First-principles data

r²SCAN+rVV10 gives a C atom (in C4H15HfN2O3Si; bonded to 3 H and N; C-N 1.47 Å; one of 3 alike) of the adsorbed product of the step Hf-O-H* + SiH(NMe2)3 → Hf-O-SiH(NMe2)2* + HNMe2 (earlier: HfCl4 binds at O-H and loses Cl as HCl, then H2O replaces the grafted group's Cl with OH, releasing HCl (three times)) on hydroxylated α-cristobalite SiO2(101) (single silanols, 4.9 OH/nm²) (coverage 0.61 per nm²) (remark: the product may have lower forms) a shortest C–H bond of 1.09 Å, a longest C–H bond length of 1.10 Å and a height along the surface normal, measured from the adsorbate-free slab's topmost heavy atom of 4.4 Å. r²SCAN+rVV10 predicts that the reaction WCl5 → WCl4* + Cl* at a full inhibitor layer of bis(dimethylamino)dimethylsilane (bound by SiMe2(NMe2)2 → SiC4H12N* + C2H6N*; 1.1 per nm²), less one molecule per cell, on bare (100) face of TiN (1.78 nm² cell) (remark: its electronic state is in doubt) has a q_B(reacting Ti, TS) from Bader charge analysis of 1.91 e, a q_B(reacting W, TS) from Bader charge analysis of 1.45 e and a q_B(reacting Cl, TS) from Bader charge analysis of -0.69 e. r²SCAN predicts that interstitial H in amorphous In-Ga-Zn oxide (In:Ga:Zn = 3:1:2) (remark: a learned potential made the glass; not checked against measurements; in r2SCAN it would probably ionise first at some sites) has a standard deviation of the minimum single-jump activation energy across sites (H hopping among metals, charge -1) of 0.42 eV. RPBE//r²SCAN+rVV10 predicts that the reaction Al (adatom) + Si (top layer) → Al (top layer) + Si (adatom) (an adatom's exchange into the top layer) on clean Si(001)-2×1, strained by +3.0% in its plane (2.51 nm² cell) (remark: not checked against measurements; a bare dimer is flat rather than buckled in some state; its electronic state is in doubt; on this stretched face a flat dimer may be lower) has a reaction energy (negative = exothermic) of 0.42 eV. r²SCAN + Boltzmann transport with a constant relaxation time gives FeB-type YNi (space group Pnma, No. 62) (r2SCAN structure, axes b < c < a) (remark: this method missed its lab check on Hall coefficients for a constant mean free path; a component's sign depends on the scattering that is assumed; so anisotropic that a polycrystal's value can lie far from the mean) a normal Hall coefficient at 295 K (low field along a, negative for n-type conduction) of 2.08 ×10⁻¹⁰ m³/C, a 295 K ordinary Hall coeff. (low field, B along b, − for electrons, + for holes) of -1.40 ×10⁻¹⁰ m³/C, a 295 K low-field ordinary Hall coefficient (B along c, electrons negative, holes positive) of 3.16 ×10⁻¹⁰ m³/C and a 295 K ordinary Hall coeff. (low field, avg. over directions, − for electrons, + for holes) of 1.28 ×10⁻¹⁰ m³/C. optB88-vdW//rev-vdW-DF2 predicts that the formation of Al* and CH3CH(CH3)O* from Al(CH3CH(CH3)O)* over the Al-terminated (110) facet of Al3Ti (remark: the same calculation in rev-vdW-DF2 missed its lab check) has a forward activation barrier from the adsorbed reactant of 0.52 eV. r²SCAN+rVV10 predicts that an anti-aligned SnSe2 bilayer in the AbC AcB registry (sites lettered from the bottom, anions in capitals, in an applied vertical field D/ε0, positive upward, atoms held fixed) (remark: not checked against measurements) has an out-of-plane electronic polarizability per unit area divided by ε_0 (slope of potential step vs. field) of 10.64 Å. PBEsol on HSE06 geometries predicts that the point defect Ni_Si in diamond cubic silicon (space group Fd-3m, No. 227) (charge -1, spin 1/2, about Cs symmetry, nucleus: Si with 1 Ni at 2.23 Å and 3 Si at 2.31 to 2.40 Å, 2.23 Å from the atom with the most spin) (remark: not the lowest state that a search found; the ground state is unsure; the isotropic part lacks core polarization) has a Si-29 contact hyperfine constant of 10.1 MHz and a ²⁹Si dipolar hyperfine coupling T (A∥ = a_iso + 2T) of 0.67 MHz. r²SCAN+rVV10 gives Pca2₁ HfO2 with 3.12% Sr on cation sites, compensated by vacancies on 1.56% of O sites (clamped to the polar phase's (111) plane at +1% biaxial strain, in its own lowest orientation, one quasi-random Hf31SrO63 cell) a CN_eff(Sr) of 6.3, a mean bond length around Sr of 2.442 Å, a CN_eff(Hf) of 6.6, a mean bond length around Hf of 2.133 Å, a CN_eff(O) of 3.3 and a mean bond length around O of 2.135 Å. HSE06 predicts that a Si atom (bonded to 3 O at 1.64 to 1.65 Å and 1 Si at 2.42 Å; 1.5 Å from the defect's centre; 1.3 Å into the amorphous SiO2 from the interface) at an O vacancy (charge 0; 2.6 Å into the amorphous SiO2 from the interface) in a stack of SiO2 on Si(001) under 1.5% biaxial tension (remark: one small model of the interface) has a ground-state Si partial charge from intrinsic atomic orbitals of 1.37 e. r²SCAN+rVV10 gives thiophene adsorbed on hydroxylated α-Al2O3(0001), with 15.3 bridging OH per nm² (coverage 0.73 per nm², intact) a d_min(C_ads···H_surf), nonbonded of 2.39 Å. r²SCAN-D4//ωB97X-D3(BJ) predicts that the gas-phase dissociative electron attachment e⁻ + Rh(EtCp)(C2H4)2 → Rh(C2H4)2⁻ + EtCp (remark: not checked against measurements) has a thermodynamic threshold (T = 0 K) of 2.27 eV. r²SCAN+rVV10 predicts that (Y, Ta) co-doped monoclinic ZrO2 (P21/c) with 6.25% Y and 6.25% Ta on the cation sites (clamped to the polar phase's (001) plane at -2% biaxial strain, in its own lowest orientation, one quasi-random Zr28Y2Ta2O64 cell) has a mean Bader net atomic charge on yttrium of 2.23 e, a mean Bader net atomic charge on zirconium of 2.68 e, a mean Bader net atomic charge on tantalum of 3.03 e and a mean Bader net atomic charge on oxygen of -1.33 e. ωB97M-V//ωB97X-D3(BJ) gives gaseous Zn(NCO) (name: (isocyanato)zinc) a Zn 4s character of the added electron's orbital in the geometry-optimised anion of 77 %, a N 2p character of the added electron's orbital in the geometry-optimised anion of 8 %, a N 2s character of the added electron's orbital in the geometry-optimised anion of 5 %, a fraction of the excess-electron orbital not spanned by the occupied free-atom shells at the anion equilibrium geometry of 7 % and an RMS radius of the excess-electron orbital in the relaxed anion of 2.0 Å. ωB97X-D3(BJ) gives gaseous Mn(OAc)2 (name: bis(acetato)manganese) a Hirshfeld atomic charge of Mn of 0.57 e, a Hirshfeld charge on each acetato ligand of -0.28 e, a Hirshfeld spin density on Mn of 4.69 and a Hirshfeld spin population on each acetato ligand of 0.15. r²SCAN+rVV10 predicts that polar orthorhombic (Pca21) Hf0.5Zr0.5O2 with Nb on 12.5% of the cation sites and N on 6.25% of the anion sites (stress-free, one quasi-random Hf14Zr14Nb4O60N4 cell, uniform polarization reversal through the tetragonal structure) (remark: the tetragonal structure is distorted) has a volume per cation at the transition state of 33.53 Å³ and a calculated bandgap (at the transition state) of 2.98 eV. PBE0-D3(BJ)/SMD//B3LYP-D4 gives the aqueous-phase reaction of F⁻ with Si(OH)3-SiH3 (Si cluster model) that breaks the Si-Si bond (3 further explicit waters, etchant at 1 mol/L, associative path) (remark: this method missed its lab check; the change with temperature is unreliable) a log10 of the per-bond transition state theory rate in s⁻¹ at 80 °C in 1 M etchant of 3.6. a collision-limit estimate on ωB97M-V//PBE0-D3(BJ) predicts that the gas-phase reaction NiCl2(NHMe2) → NiCl2 + HNMe2 (remark: not checked against measurements; unsure, as CCSD(T) disagrees) has a maximum possible log10 k∞ at 200 °C, k∞ in s⁻¹ of 2.1, a maximum possible log10 k∞ at 300 °C, k∞ in s⁻¹ of 4.7 and a maximum possible log10 k∞ at 400 °C, k∞ in s⁻¹ of 6.6. r²SCAN gives Re on W's site in 2H-WSe2 (space group P63/mmc) (2H polytype, at the measured lattice, charge +1, atom: Se with 1 Re at 2.51 Å and 2 W at 2.52 Å, 2.5 Å from the defect) a ground-state Bader charge of Se of -0.44 e and a Δq_Bader(Se) relative to the pristine bulk of 0.10 e. binary-encounter-Bethe (BEB) theory on Hartree-Fock orbitals with an ωB97M-V threshold gives gaseous TaF4Cl (name: chlorotetrafluorotantalum) (remark: not checked against measurements; Hartree-Fock's electronic state may differ from DFT's) a peak electron-impact total ionization cross section (TICS) of 9.33 Å² and a peak position of the electron-impact ionization cross section of 108 eV. RPBE on r²SCAN geometries gives Ir on Ru's site in amorphous Ru72B28 (mean over sites) (remark: not checked against measurements; a learned potential made the glass) an E_sub (vs. bulk Ir and bulk Ru) of -0.09 eV. LAK on r²SCAN geometries predicts that a Zn atom (bonded to 5 O; 2.33 Å from the defect) at interstitial H (charge +1; as a hydroxyl; nearest metals Zn at 2.3 Å, In at 2.6 Å, Ga at 2.6 Å, Zn at 2.7 Å and In at 3.0 Å) in melt-quenched amorphous InGaZnO4 (quench rate 270 K/ps) (remark: such values missed their lab check; a learned potential made the glass) has a C_Q(⁶⁷Zn) of 17.2 MHz. ωB97M-V/C-PCM//B3LYP-D4 gives the aqueous cleavage of the Ge-F bond of [GeF5-F]²⁻ by OH⁻ (3 further explicit waters, etchant at 1 mol/L, dissociative path) (remark: this method missed its lab check; the change with temperature is unreliable; continuum solvation is poor at so high a charge; rough, as its top isn't a saddle) a log10 of the per-bond transition state theory rate in s⁻¹ at 80 °C in 1 M etchant of -11.7. scalar-relativistic ωB97M-V gives a homonuclear pair of neutral argon atoms in isolation (lowest electronic state found, spin-unrestricted) (remark: unlike r2SCAN's) a net number of unpaired electrons at 0.3 Å of 0.00 and a net number of unpaired electrons at 1 Å of 0.00. LAK on r²SCAN geometries gives an O atom (neighbours Zn at 1.93 Å (which has 4 O), In at 2.09 Å (5 O), In at 2.23 Å (6 O); H at 2.02 Å; 2.02 Å from the defect) with the most spin in its sphere at interstitial H (charge 0; as H on metal; nearest metals Zn at 1.8 Å, Ga at 2.2 Å, In at 2.5 Å, Ga at 3.2 Å and Ga at 3.4 Å) in amorphous oxide with a metal composition of In:Ga:Zn = 2:3:1 (remark: a learned potential made the glass; the structure isn't a minimum in HSE06; this form is never the stable one in HSE06) a s-orbital spin population in the atom's PAW sphere of 0.011 electrons and a p contribution to the atom's net spin in its projector augmented-wave (PAW) sphere of 0.301 electrons. RPBE//PBE0-D3(BJ) gives the gas-phase reaction MoI3 → MoI2 + I (remark: not checked against measurements) a ΔH_298K of reaction of 242.8 kJ mol⁻¹. ωB97M-V//ωB97X-D3(BJ) predicts that gaseous TaF5(AsH3) (name: (arsine)pentafluorotantalum) (remark: not checked against measurements) has an ionization energy without geometry relaxation of 11.72 eV, an adiabatic ionization energy (cation is a weakly bound complex of fragments) of 9.64 eV, a vertical electron affinity EA_v of 0.22 eV, an adiabatic electron affinity E_ea of 0.91 eV and an anion VDE of 1.72 eV. transition-state theory on optB88-vdW//r²SCAN+rVV10 gives the reaction [C4H4N]* + HfCl4 → Cl* + [C4H4N]HfCl3* at a full inhibitor layer of pyrrole (bound by pyrrole → C4H4N* + ½ H2; 4.0 per nm²) on pristine Cu(111) (1.48 nm² cell, gas at 10 Pa) (remark: not checked against measurements; an unconfirmed saddle; with estimated vibrations) a lg(r_net / s⁻¹) per site, competing pathways excluded, T = 150 °C of 4.2, a lg(r_net / s⁻¹) per site, competing pathways excluded, T = 250 °C of 4.1 and a lg(r_net / s⁻¹) per site, competing pathways excluded, T = 350 °C of 2.6. r²SCAN+rVV10 predicts that Zr-doped Rh(111) with 0.25 ML Zr substituted in the surface layer (remark: the program warned about an electronic state; the slab's magnetism may be an artefact; the added element's arrangement is assumed) has a work function Φ of 4.70 eV. PBEsol + Boltzmann transport with a constant mean free path gives Mo3NiB3 (space group Cmcm, No. 63) (r2SCAN structure, axes a < b < c) (remark: not checked against measurements) a [ρ(B) − ρ(0)]/ρ(0) (orbital, B ⊥ J, mean of three axes, Bλ = 100 T nm) of 2.2 %, a [ρ(B) − ρ(0)]/ρ(0) (orbital, B ⊥ J, mean of three axes, Bλ = 1000 T nm) of 42 %, a three-axis-averaged longitudinal orbital magnetoresistance at Bλ = 100 T·nm of 0.98 % and a three-axis-averaged longitudinal orbital magnetoresistance at Bλ = 1000 T·nm of 18 %. ωB97X-D3(BJ) gives gaseous Mo(CO)3(NH3)⁻ (doublet, anion of: amminetricarbonylmolybdenum) a Hirshfeld atomic charge of Mo of -0.09 e, a least positive net Hirshfeld charge on one coordinated CO of -0.32 e, a highest q_Hirshfeld among the carbonyl ligands of -0.31 e, a Hirshfeld charge on the NH3 ligand of 0.05 e, a Hirshfeld spin density on Mo of 0.68 and a lowest Hirshfeld ligand spin population ρ_s(CO) of 0.01. transition-state theory on rev-vdW-DF2//r²SCAN+rVV10 predicts that the etch step (*Si)SiCl3 + HCl(g) → *SiH + SiCl4(g) (HCl breaking the last Si-Si back bond; once the site has reacted with 2 HCl) on Si0.5Ge0.5(100)-2×1 capped with one Cl per dimer atom (1.22 nm² cell) (remark: r2SCAN+rVV10 missed its lab check on barriers; a higher saddle may lie on the way; a lower path may exist; includes the strain of a crowded layer; one random arrangement of the alloy) has a log10 of the gas-surface reaction rate per open site in s⁻¹ at 1 Torr and 25 °C, gas phase as the initial state of -23.8, a log10 of the gas-surface reaction rate per open site in s⁻¹ at 1 Torr and 250 °C, gas phase as the initial state of -12.4, a log10 of the gas-surface reaction rate per open site in s⁻¹ at 1 Torr and 600 °C, gas phase as the initial state of -6.1 and a log10 of the kinetic constant in s⁻¹ for the adsorbed molecule passing over the barrier at 25 °C of -17.3.